the gas-phase ion-pair formation e⁻ + MoCl3 → MoCl2⁺ + Cl⁻ + e⁻; ωB97M-V//ωB97X-D3(BJ) (remark: not checked against measurements); thermochemical threshold energy at 0 K: 9.04 eV
gas-phase dissociative electron attachment e⁻ + GaBr3(SMe2) → GaBr2(SMe2)⁻ + Br; B2GP-PLYP-D3(BJ)//ωB97X-D3(BJ) (remark: not checked against measurements); thermochemical threshold energy at 0 K: 1.24 eV
the gas-phase dissociative electron attachment e⁻ + InH(NMe2) → InH⁻ + NMe2; r2SCAN-D4//ωB97X-D3(BJ) (remark: not checked against measurements); thermochemical threshold energy at 0 K: 0.64 eV
gas-phase dissociative ionization e⁻ + Zn(CH2Ph)Cl → Zn(CH2Ph) + Cl⁺ + 2 e⁻; ωB97M-V//ωB97X-D3(BJ) (remark: not checked against measurements); thermochemical threshold energy at 0 K: 17.57 eV
electron-impact dissociative attachment of SbBr$_{3}$ gas forming SbBr$_{2}$ and Br⁻; ωB97M-V//ωB97X-D3(BJ) (remark: not checked against measurements); thermochemical threshold energy at 0 K: -0.59 eV
the gas-phase ion-pair formation e⁻ + BCl2(OSiH3) → BCl2⁺ + SiH3O⁻ + e⁻; r2SCAN-D4//ωB97X-D3(BJ) (remark: not checked against measurements); thermochemical threshold energy at 0 K: 10.45 eV
dissociative electron attachment to gas-phase CF$_{3}$SO$_{3}$H yielding CF$_{2}$SO$_{2}$OH⁻ + F, parent molecule: trifluoromethanesulfonic acid; r2SCAN-D4//ωB97X-D3(BJ) (remark: not checked against measurements); thermochemical threshold energy at 0 K: 2.76 eV
the gas-phase dissociative ionization e⁻ + ScMe3 → ScMe2⁺ + CH3 + 2 e⁻; PBE0-D3(BJ)//ωB97X-D3(BJ) (remark: not checked against measurements); thermochemical threshold energy at 0 K: 8.81 eV